PBEsol on HSE06 geometries predicts that Ta on Hf's site next to interstitial N in monoclinic HfO2 (P21/c) (charge -3, spin 1/2, about C1 symmetry, nucleus: O with 1 Ta at 2.00 Å and 2 Hf at 2.03 Å, 2.0 Å from the atom with the most spin) has an isotropic hyperfine parameter a for ¹⁷O of -0.17 MHz, an anisotropic part b of the ¹⁷O hyperfine interaction (A∥ = a_iso + 2b) of -3.52 MHz, a ¹⁷O quadrupolar coupling constant C_Q of 1.94 MHz and a Voronoi atomic spin population ρ of 0.035 electrons.

DD-PBE0 on HSE06 geometries predicts that a Pd_Zr center in m-ZrO2 (charge +2, spin 1, about C1 symmetry, nucleus: O with 1 Pd at 2.10 Å and 3 Zr at 2.20 to 2.53 Å, 3.13 Å from the atom with the most spin) (remark: a lower, rearranged state exists) has an isotropic hyperfine parameter a for ¹⁷O of -5.84 MHz, an anisotropic part b of the ¹⁷O hyperfine interaction (A∥ = a_iso + 2b) of -4.90 MHz, a ¹⁷O quadrupolar coupling constant C_Q of -5.48 MHz and a Voronoi atomic spin population ρ of 0.058 electrons.

HSE06 hybrid DFT predicts that the (F_O–C_Al) defect complex in alpha-Al2O3 (charge +1, spin 1/2, about C1 symmetry, nucleus: O with 1 C at 1.39 Å and 3 Al at 1.97 to 2.16 Å, 1.39 Å from the atom with the most spin) has an isotropic hyperfine parameter a for ¹⁷O of -15.4 MHz, an anisotropic part b of the ¹⁷O hyperfine interaction (A∥ = a_iso + 2b) of -14.0 MHz, a ¹⁷O quadrupolar coupling constant C_Q of -9.13 MHz, a nuclear quadrupole coupling asymmetry η of 0.24, a Voronoi atomic spin population ρ of 0.069 electrons and a PAW-sphere s spin population of the atom of 0.002 electrons.

PBEsol on HSE06 geometries predicts that the (Cu_i–Hf_Si) defect complex in α-quartz SiO2 (charge 0, spin 1/2, about C1 symmetry, nucleus: O with 2 Si at 1.63 to 1.64 Å and 1 Cu at 2.17 Å, 2.17 Å from the atom with the most spin) (remark: this charge is never the stable one) has an isotropic hyperfine parameter a for ¹⁷O of -34.0 MHz, an anisotropic part b of the ¹⁷O hyperfine interaction (A∥ = a_iso + 2b) of -2.56 MHz, a ¹⁷O quadrupolar coupling constant C_Q of -4.80 MHz and a Voronoi atomic spin population ρ of 0.024 electrons.